{"formula": "Co2CrCl6", "sg": "C2/m", "xc": "r2SCAN+U+rVV10", "maximum spin polarization of the current over all directions [%]": 0.0, "maximum altermagnetic splitting ΔE_max [eV]": 0.00, "average AM spin splitting [eV]": 0.000}
{"formula": "V4Na2O9", "sg": "P4/n, tetragonal", "xc": "r2SCAN+U+rVV10", "largest atomic magnetic moment [μB]": 0.69, "saturation magnetization [T]": 0.00, "min(E_non-FM) − E_FM [meV per magnetic atom]": -6}
{"formula": "GdMgPd2", "sg": "Fm-3m", "xc": "r2SCAN meta-GGA", "magnetic moment [μB/atom]": 0.00}
{"formula": "AlOF (aluminium oxyfluoride)", "sg": "Pmmn, orthorhombic", "xc": "r2SCAN+rVV10", "ρ [g/cm³]": 3.53, "energy above the convex hull of competing phases [meV per atom]": 73, "cohesive energy E_c [eV atom⁻¹]": 6.03}
{"formula": "PbSeO3 (lead(II) selenite)", "sg": "P41, tetragonal", "xc": "r2SCAN meta-GGA", "heat of formation [eV atom⁻¹]": -1.10, "measured": "PbSeO3 (monoclinic, P21/m): formation enthalpy -537.6 kJ/mol (298 K)"}
{"formula": "SrFe2OS2", "sg": "Pmmn", "xc": "r2SCAN meta-GGA", "heat of formation [eV atom⁻¹]": -1.49}
{"formula": "LiGe2N3", "sg": "Cmc21, orthorhombic", "xc": "DD-RSH-CAM with spin-orbit coupling", "theoretical DD-RSH-CAM direct–fundamental gap difference E_g,dir − E_g [eV]": 0.00}
{"formula": "Cu2NaKO4", "sg": "Pmmn, orthorhombic", "xc": "r2SCAN+rVV10, from the elastic constants", "v_L (polycrystal) [km s⁻¹]": 4.61, "shear-wave speed in the polycrystal [km s⁻¹]": 2.42, "elastic Debye temperature [K]": 261}